With r2SCAN+rVV10, we obtain for NaAsBr4 (No. 15) an As–Br nearest-neighbor distance of 2.41 Å and a Na–Br nearest-neighbor distance of 2.91 Å. Calculations on ReHo2C2 (No. 62) with r2SCAN yield a Re–C nearest-neighbor distance of 1.91 Å and a Ho–C nearest-neighbor distance of 2.47 Å. Calculations on SrO2 (No. 139) with r2SCAN yield a distance between nearest oxygen atoms of 1.49 Å and a Sr–O nearest-neighbor distance of 2.59 Å. Calculations on Fe4EuP12 (No. 204) with r2SCAN yield a Fe–P nearest-neighbor distance of 2.25 Å and a Eu–P nearest-neighbor distance of 2.98 Å. With r2SCAN+rVV10, we obtain for RuBr2F (Immm) a Ru–F nearest-neighbor distance of 1.99 Å and a Ru–Br nearest-neighbor distance of 2.49 Å. With r2SCAN, we obtain for BaSbF6 (C2/m) a Sb–F nearest-neighbor distance of 2.04 Å and a Ba–F nearest-neighbor distance of 2.60 Å. Calculations on CuPdBa4 (No. 10) with r2SCAN+rVV10 yield a Ba–Pd nearest-neighbor distance of 3.13 Å and a Ba–Cu nearest-neighbor distance of 3.20 Å. With r2SCAN+U, we obtain for Sr2PbO4-type Mn2GeO4 a Ge–O nearest-neighbor distance of 1.87 Å and a Mn–O nearest-neighbor distance of 2.14 Å. Calculations on La3Ni2Ge4 (C2/m) with r2SCAN yield a Ni–Ge nearest-neighbor distance of 2.32 Å, a La–Ni nearest-neighbor distance of 3.15 Å and a La–Ge nearest-neighbor distance of 3.16 Å. Calculations on Sr6RhAu (C2/m) with r2SCAN+rVV10 yield a Sr–Rh nearest-neighbor distance of 2.93 Å and a Sr–Au nearest-neighbor distance of 3.09 Å. With r2SCAN, we obtain for W3La2O12 (No. 15) a W–O nearest-neighbor distance of 1.75 Å and a La–O nearest-neighbor distance of 2.43 Å. With r2SCAN+rVV10, we obtain for GeAsSe (No. 52) a Ge–Se nearest-neighbor distance of 2.36 Å and a Ge–As nearest-neighbor distance of 2.45 Å. With r2SCAN+rVV10, we obtain for BaCl4 (No. 2) a distance between nearest chlorine atoms of 2.07 Å and a Ba–Cl nearest-neighbor distance of 3.08 Å. Calculations on hexagonal Ga2S3 (P61) with r2SCAN yield a Ga–S nearest-neighbor distance of 2.20 Å. Calculations on PoS (No. 1) with r2SCAN+rVV10 yield a distance between nearest sulfur atoms of 2.08 Å and a Po–S nearest-neighbor distance of 2.64 Å.